LAK with a full core hole on r2SCAN geometries run on low-density a-InGaZnO4 (ρ = 5.24 g/cm³), O atom (neighbours Ga at 1.87 Å (which has 4 O), Ga at 1.90 Å (4 O), In at 2.23 Å (6 O)), sample 1, generated by quenching, no defect introduced, smeared by 1 eV, energy axis anchored to the peak position measured for ZnO (remark: not checked against measurements; a learned potential made the glass) finished: maximum cross-section σ_max of the 1st of 3 O K-edge absorption peaks = 1.32 Mb, X-ray absorption cross-section σ at the 2nd of 3 O K-edge peaks = 0.52 Mb, O K-edge absorption cross section at the 3rd of 3 peaks = 0.33 Mb
RPBE//rev-vdW-DF2 run on CH2C(C)CH(a) → CH2CC(a) + CH(a) on the ruthenium (0001) surface finished: energy barrier for the surface reaction from the adsorbed initial state = 0.66 eV
HISS run on interstitial H near the interface of HfO2/SiO2 on Si(001), 0.2 Å into the Si from interface 1, the upper (001) face of Si against SiO2, bonded to 2 Si at charge +1, bonded to 1 Si at charge -1 (remark: one site in one model; the same calculation in HSE06 missed its lab check) finished: Hubbard U of the defect level, U_eff, with q = 0 as the middle charge state = 0.45 eV
r2SCAN+rVV10 run on amorphous Si28B24N54C8H10 cell representing SiBCN with 8 at.% H, reaction Si-C + H2O → Si-OH + H-C of one molecule with one Si-C bond, one site chosen for a low TS energy: bond length 1.82 Å, Si under attack bound to 3 N and 1 C, departing C bound to 1 B and 2 Si at 106° and 133° from the bond (remark: barely checked against measurements; the glass is a bond-switching model; other bonds change too; this glass's gap and easiest reactions may be those of defects; probably about 0.2 eV too low, to judge by coupled cluster on molecules; the attacked bond doesn't fully break) finished: ΔE‡ relative to the molecule's lowest minimum beside the bond = 0.73 eV
ωB97M-V//ωB97X-D3(BJ) run on formation of CuCl⁺ by gas-phase elimination of atomic Cl from the rearranged molecular ion CuCl2⁺ (remark: not checked against measurements; the double hybrid and the other functionals disagree) finished: D(0 K) = 2.13 eV
optB88-vdW//rev-vdW-DF2 run on NH3 adsorbed on Ru/Si-terminated CsCl-type RuSi(110) (remark: the same calculation in rev-vdW-DF2 missed its lab check on binding energies) finished: harmonic Gibbs free energy of adsorption at 10 Pa and 200 °C = 0.17 eV, harmonic Gibbs free energy of adsorption at 10 Pa and 300 °C = 0.39 eV, harmonic Gibbs free energy of adsorption at 10 Pa and 400 °C = 0.60 eV
rev-vdW-DF2 on r2SCAN+rVV10 geometries run on Ru (single atom) / free-standing pristine 1L 1H-WS2 (remark: the same calculation in r2SCAN+rVV10 missed its lab check) finished: −ΔE_ads at the most stable site, relative to the free atom = 2.87 eV, energy of the transition state for crossing the sheet, with the free atom as zero = 1.01 eV
r2SCAN-D4//ωB97X-D3(BJ) run on gas-phase EI fragmentation pathway ReOF3 + e⁻ → ReF3 + O⁺ + 2e⁻ (remark: not checked against measurements) finished: thermochemical threshold Eth(0 K) = 20.22 eV